Computed values

Calculations on BeGeN<sub>2</sub> in Pmc2<sub>1</sub> with DFT (r2SCAN) yield an atomic volume of 9.2 A^3/atom.

Calculations on wurtz-stannite Cu<sub>2</sub>ZnSiS<sub>4</sub> (010) contacted by fcc Cu (110) with r²SCAN+rVV10 with HSE06 band edges (remark: this method failed a lab check: a barrier's change between two metals on one substrate) yield a Schottky barrier height for electrons of 1.78 eV and a Schottky barrier height for holes of 0.924 eV.

Calculations on a film of Ir (001) on La-terminated La<sub>2</sub>SiO<sub>5</sub> (010) with r²SCAN+rVV10 yield a metal–substrate distance of 2.09 Å.

Calculations on rock-salt MgO (100)/orthorhombic KAuO<sub>2</sub> (010) with r²SCAN+rVV10 yield a work of separation of 0.247 J/m², a shortest film–substrate distance of 2.62 Å and an interfacial dipole of 0.889 eV.

With derived from HSE06 and from an estimate of the branch point (r²SCAN), we obtain for Cd2GeON2 in Cc a shifted CNL position E<sub>CNL</sub> − E<sub>C</sub> of 0.55 eV.

With r²SCAN+rVV10 with HSE06 band edges, we obtain for tetragonal MgF<sub>2</sub> (100) on a cubic PbS (100) substrate, fit 2 an E<sub>v</sub>(MgF<sub>2</sub>) - E<sub>v</sub>(PbS) of -6.83 eV and an E<sub>c</sub>(MgF<sub>2</sub>) - E<sub>c</sub>(PbS) of 2.36 eV.

With r²SCAN+rVV10, we obtain for rhombohedral MgTiO<sub>3</sub> (01-12)/perovskite GdScO<sub>3</sub> (110) a work of separation of 2.06 J/m², a shortest film–substrate distance of 1.82 Å and an interfacial dipole of 1.19 eV.

With r²SCAN+rVV10 with HSE06 band edges, we obtain for rhombohedral AlF<sub>3</sub> (01-12) on a rhombohedral Ga<sub>2</sub>O<sub>3</sub> (10-11) substrate, fit 2 an E<sub>v</sub>(AlF<sub>3</sub>) - E<sub>v</sub>(Ga<sub>2</sub>O<sub>3</sub>) of -2.25 eV and an E<sub>c</sub>(AlF<sub>3</sub>) - E<sub>c</sub>(Ga<sub>2</sub>O<sub>3</sub>) of 3.86 eV.

With r²SCAN with HSE06 band edges, we obtain for Re on Cd<sub>2</sub>SeTe (001) (remark: this method failed a lab check: a barrier's change between two contacts on one III–V crystal; this method failed a lab check: a barrier's change between two nitrides or other such compounds on Si or Ge) a Schottky barrier height for electrons of 0.296 eV and a Schottky barrier height for holes of 0.801 eV.

Calculations on fcc Cu (111)/cubic YH<sub>2</sub> (111) with r²SCAN+rVV10 yield a work of separation of 2.11 J/m², a shortest film–substrate distance of 1.82 Å and a work function of Cu minus that of YH<sub>2</sub> of 2.14 eV.

With r²SCAN+rVV10, we obtain for Fm-3m CaS(100) on Pm-3m CsPbCl3(100) a work of separation of 0.671 J/m², a shortest film–substrate distance of 2.83 Å and an interfacial dipole of -0.267 eV.

With a dielectric-dependent hybrid+SOC, we obtain for β-(Al<sub>0.125</sub>Ga<sub>0.875</sub>)<sub>2</sub>O<sub>3</sub>/β-(Al<sub>0.625</sub>Ga<sub>0.375</sub>)<sub>2</sub>O<sub>3</sub>, (001) orientation, at the in-plane lattice constant of β-AlIn<sub>0.25</sub>Ga<sub>0.75</sub>O<sub>3</sub> an E<sub>c</sub>(β-(Al0.625Ga0.375)2O3) - E<sub>c</sub>(β-(Al0.125Ga0.875)2O3) of 0.933 eV, a computed E<sub>g</sub>(β-(Al0.125Ga0.875)2O3) of 5.30 eV and a computed E<sub>g</sub>(β-(Al0.625Ga0.375)2O3) of 6.40 eV.

With r²SCAN+rVV10 with HSE06 band edges, we obtain for orthorhombic CaSO<sub>4</sub> (010) on a monoclinic LaVO<sub>4</sub> (001) substrate, fit 2 an E<sub>v</sub>(CaSO<sub>4</sub>) - E<sub>v</sub>(LaVO<sub>4</sub>) of 0.00776 eV and an E<sub>c</sub>(CaSO<sub>4</sub>) - E<sub>c</sub>(LaVO<sub>4</sub>) of 3.11 eV.

With r²SCAN+rVV10 with HSE06 band edges, we obtain for cubic BaF<sub>2</sub> (110) on a rhombohedral RbYS<sub>2</sub> (10-14) substrate an E<sub>v</sub>(BaF<sub>2</sub>) - E<sub>v</sub>(RbYS<sub>2</sub>) of -4.58 eV and an E<sub>c</sub>(BaF<sub>2</sub>) - E<sub>c</sub>(RbYS<sub>2</sub>) of 1.03 eV.

With r²SCAN+rVV10, we obtain for rock-salt NaI (100)/tetragonal HgCdTe<sub>2</sub> (001) [zincblende (100)] a work of separation of 0.339 J/m², a shortest film–substrate distance of 3.24 Å and an interfacial dipole of -0.302 eV.

With r²SCAN+rVV10, we obtain for M'-GdTaO<sub>4</sub> (010)/tetragonal SrWO<sub>4</sub> (112) a work of separation of 1.13 J/m², a shortest film–substrate distance of 2.32 Å and an interfacial dipole of 0.303 eV.